Calculated properties

crystal	case	functional	remark	lower limit of log10 of the uptake rate on Cu(111) over that on SiOCH (250 °C)	upper limit of log10 of the uptake rate on Cu(111) over that on SiOCH (250 °C)
bare Cu(111) versus methylated amorphous SiO2 (a model of SiOCH), with 2.8 Si-CH3 and 1.4 OH per nm²	initial uptake of tricarbonyl(2,3-dimethylbutadiene)ruthenium after the inhibitor butanethiol (100 Pa; a full layer wherever it stays), precursor at 10 Pa	transition-state theory on rev-vdW-DF2//r2SCAN+rVV10 (no better than guessing on published processes)	this method missed its lab check on sticking probabilities; first steps on ideal surfaces, not a film's selectivity; one patch of a glass that a learned potential made; the limits are for a further step that takes 1 s or no time; the slab may have a lower form; this approach missed its lab check on selectivity; uptake on Cu(111) is rough; uptake on SiOCH may be too low	-38.0	-35.5